First-principles data

Formula  System  Theory  Remark  Result
P_Ta substitutional defect in amorphous Cu50Ta50  averaged over the different sites  RPBE on r²SCAN geometries  not checked against measurements; a learned potential made the glass; only 2 sites gave a value  substitution energy (against bulk P and bulk Ta) -0.88 eV
a-Al2O3 on a-SiO2  O atom (bonded to 3 Al at 1.74 to 1.84 Å; 2.1 Å from the defect's centre; 1.8 Å into the amorphous Al2O3 from the interface) at an O vacancy (charge 0; 0.5 Å into the amorphous Al2O3 from the interface) in a stack  r²SCAN ΔSCF on HSE06 geometries  atoms' shifts narrowly missed their lab check; one small model of the interface  core-level O 1s binding-energy shift (relative to the mean line inside the amorphous Al2O3 without the defect) 0.15 eV